First-principles data

C18H19NO (space group P-1) by r²SCAN+rVV10 -> hole mass (at 14° from b) 7.5 m_e, hole mass (at 23° from the normal to the bc plane) 33 m_e
AgF$_5$Ni (space group No. 15) by r²SCAN+U -> hole mass (along c) 1.8 m_e, hole mass (along b) 3.0 m_e
Ho$_2$K$_3$ScTe$_6$ (space group No. 12) by r²SCAN+rVV10 -> hole mass (along a) 0.35 m_e, hole mass (along b) 0.35 m_e, hole mass (normal to the ab plane) 2.4 m_e
C$_2$Ca$_6$CoN$_7$ (space group No. 18) by r2SCAN -> hole mass (along c) 0.75 m_e
C$_2$O$_6$PtRb$_2$ (space group No. 12) by r2SCAN -> hole mass (along b) 1.1 m_e
C$_{24}$H$_{24}$CuN$_6$O$_8$S$_2$ (space group No. 2) by r²SCAN+rVV10 -> hole mass (at 10° from [1−1−1]) 0.63 m_e, hole mass (at 21° from [1−10]) 3.5 m_e, hole mass (at 23° from [110]) 4.5 m_e
F$_6$FeY (space group No. 148) by r²SCAN+U -> hole mass (in the ab plane) 18 m_e
MgSiS3 (space group P21/m) by r²SCAN+rVV10 -> hole mass (along b) 0.45 m_e, hole mass (at 3° from a) 11 m_e
NaO$_6$ScSe$_2$ (space group No. 62) by r2SCAN -> hole mass (along a) 1.1 m_e, hole mass (along c) 2.1 m_e, hole mass (along b) 7.5 m_e
K2Sb2(SO4)F6 (space group P21/c) by r2SCAN -> hole mass (along b) 2.4 m_e, hole mass (at 23° from [101]) 4.3 m_e
AgAl$_2$O$_6$P (space group No. 15) by r2SCAN -> hole mass (at 5° from c) 5.3 m_e, hole mass (along b) 8.7 m_e, hole mass (at 5° from the normal to the bc plane) 12 m_e
Fr$_2$P$_2$Si (space group No. 72) by r²SCAN+rVV10 -> hole mass (along c) 0.50 m_e, hole mass (along b) 1.6 m_e, hole mass (along a) 1.8 m_e
hexagonal gadolinium oxide by r2SCAN -> hole mass (in the ab plane) 2.7 m_e, hole mass (along c) 1.2 m_e
Ba$_3$ErSb$_3$ (space group No. 15) by r²SCAN+rVV10 -> hole mass (at 10° from a) 0.12 m_e, hole mass (at 10° from the normal to the ab plane) 0.35 m_e, hole mass (along b) 0.39 m_e
Ba$_3$LaO$_{12}$ReWZn (space group No. 160) by r2SCAN -> hole mass (in the ab plane) 3.3 m_e, hole mass (along c) 39 m_e
Ra3In2O6 (space group I4/mmm) by r2SCAN -> hole mass (in the ab plane) 0.82 m_e
MgCoTeO6 (space group P312) by r²SCAN+U -> hole mass (in the ab plane) 5.6 m_e, hole mass (along c) 2.6 m_e
MgV6O5F19 (space group P1) by r²SCAN+U+rVV10 -> hole mass (along [110]) 42 m_e
molybdenum trifluoride (space group No. 167) by r²SCAN+U -> hole mass (in the ab plane) 22 m_e, hole mass (along c) 10 m_e
O$_9$ScV$_3$ (space group No. 15) by r2SCAN -> hole mass (at 16° from the normal to the bc plane) 5.0 m_e, hole mass (along b) 14 m_e, hole mass (at 16° from c) 26 m_e
AlBa$_2$Te$_5$Y (space group No. 36) by r²SCAN+rVV10 -> hole mass (along b) 0.32 m_e, hole mass (along a) 1.4 m_e, hole mass (along c) 1.5 m_e
MgFe2I8 (space group C2/m) by r²SCAN+U+rVV10 -> hole mass (along b) 1.4 m_e, hole mass (at 5° from the normal to the ab plane) 3.7 m_e, hole mass (at 5° from a) 17 m_e
F$_6$InRu (space group No. 148) by r2SCAN -> hole mass (in the ab plane) 12 m_e, hole mass (along c) 30 m_e
CaCeO$_8$Pa$_2$ (space group No. 119) by r2SCAN -> hole mass (in the ab plane) 1.7 m_e, hole mass (along c) 1.7 m_e